With r²SCAN, we obtain for an O atom (bonded to 1 In, 1 Ga and 1 Zn; 3.92 Å from the defect) at interstitial H (charge +1; as a hydroxyl; nearest metals Ga at 2.5 Å, Ga at 2.7 Å, In at 2.8 Å, Ga at 3.3 Å and Ga at 3.9 Å) in InGaZnO<sub>4</sub> (amorphous, low density, 4.75 g/cm³) (remark: not checked against measurements; a learned potential made the glass; includes a lasting rearrangement of the glass; without the cell's charged background, about 0.2 eV higher per unit of positive charge; with the core hole its sign may differ) an initial-state O 1s binding energy relative to the average for oxygen in the defect-free film of -0.34 eV and an O 1s binding energy shift without final-state effects, relative to the same atom in the absence of the defect of -0.23 eV.
Calculations on an O atom (bonded to 3 In; to 4 In without the defect; 1.92 Å from the defect) at interstitial H (charge -1; as a hydroxyl; nearest metals In at 2.6 Å, In at 2.6 Å, In at 2.6 Å, In at 2.8 Å and In at 3.1 Å) in amorphous In-Ga oxide (In:Ga = 3:1) with r²SCAN (remark: not checked against measurements; a learned potential made the glass; it may ionize in a larger cell; metals trap two of the electrons, and in HSE06 such forms are almost never as stable as charge +1; includes a lasting rearrangement of the glass; without the cell's charged background, about 0.2 eV higher per unit of positive charge; with the core hole its sign may differ) yield an initial-state O 1s binding energy relative to the average for oxygen in the defect-free film of -0.18 eV and an O 1s binding energy shift without final-state effects, relative to the same atom in the absence of the defect of -0.59 eV.